Simulation summary

* ZnHg7AsTe7 (P1, No. 1), close pair: GAM (remark: doubtful: it includes the strain energy of another functional's geometry) interaction energy of the pair (negative for attraction) 0.027 eV
* Al4PbTi11O2 (P4mm, No. 99), middle pair: HSE06 (remark: doubtful: it includes the strain energy of another functional's geometry) interaction energy of the pair (negative for attraction) 0.070 eV
* CoAl7Ir8 (Cmmm, No. 65), middle pair: r2SCAN+rVV10 (remark: doubtful) interaction energy of the pair (negative for attraction) 0.261 eV
* Sn9Cu10Cd2Au3La6 (P2, No. 3), far pair: r²SCAN (remark: doubtful) interaction energy of the pair (negative for attraction) 0.063 eV